{"compound": "CaZn2P2", "space_group": "P-3m1", "method": "DFT-r2SCAN", "largest principal effective mass of holes [m0]": 0.66, "separation ΔE between the top valence band and the next lower band at the hole band edge [eV]": 0.00, "minimum energy separation to the next conduction band for states near the CBM [eV]": 1.55, "minimum splitting between the top two valence bands near the VBM [eV]": 0.00, "splitting between the spin-up and spin-down conduction band minima [eV]": 0.00, "abs(Ev↑ − Ev↓) [eV]": 0.00}
{"compound": "PbHgBr4", "space_group": "C2/m", "method": "DFT-r2SCAN", "largest principal effective mass of holes [m0]": 2.05, "separation ΔE between the top valence band and the next lower band at the hole band edge [eV]": 0.47, "minimum energy separation to the next conduction band for states near the CBM [eV]": 1.66, "minimum splitting between the top two valence bands near the VBM [eV]": 0.35, "direction-averaged effective mass of electrons or holes, whichever is heavier (r2SCAN) [m0]": 1.37, "⟨m*⟩(heavier carrier)/⟨m*⟩(lighter carrier) in r2SCAN": 2.45}
{"compound": "SrCu2SiSe4", "space_group": "I222", "method": "DFT-r2SCAN", "largest principal effective mass of holes [m0]": 0.672, "separation ΔE between the top valence band and the next lower band at the hole band edge [eV]": 1.54}
{"compound": "CsHgCl3", "space_group": "P4/mbm", "method": "r²SCAN+rVV10", "largest principal effective mass of holes [m0]": 0.74, "separation ΔE between the top valence band and the next lower band at the hole band edge [eV]": 0.10, "minimum energy separation to the next conduction band for states near the CBM [eV]": 3.35, "minimum splitting between the top two valence bands near the VBM [eV]": 0.00, "m*_max (electrons and holes, all directions) [m0]": 0.74, "maximum DOS mass md* of the two carrier types [m0]": 0.93}
{"compound": "CdSn9Sb2O24", "space_group": "P2", "method": "DFT-r2SCAN", "remark": "or more", "largest principal effective mass of holes [m0]": 50}
{"compound": "potassium plumbite", "space_group": "P-1", "method": "r²SCAN+rVV10", "largest principal effective mass of holes [m0]": 10.5, "separation ΔE between the top valence band and the next lower band at the hole band edge [eV]": 0.33, "minimum energy separation to the next conduction band for states near the CBM [eV]": 0.59, "minimum splitting between the top two valence bands near the VBM [eV]": 0.00, "splitting between the spin-up and spin-down conduction band minima [eV]": 0.00, "abs(Ev↑ − Ev↓) [eV]": 0.00}
{"compound": "BaMnSbF", "space_group": "P4/nmm", "method": "r²SCAN+rVV10", "remark": "or more", "largest principal effective mass of holes [m0]": 50}
{"compound": "barium triselenide", "space_group": "P-421m", "method": "r²SCAN+rVV10", "largest principal effective mass of holes [m0]": 2.36, "separation ΔE between the top valence band and the next lower band at the hole band edge [eV]": 0.00, "minimum energy separation to the next conduction band for states near the CBM [eV]": 0.11, "minimum splitting between the top two valence bands near the VBM [eV]": 0.00, "splitting between the spin-up and spin-down conduction band minima [eV]": 0.00, "abs(Ev↑ − Ev↓) [eV]": 0.00}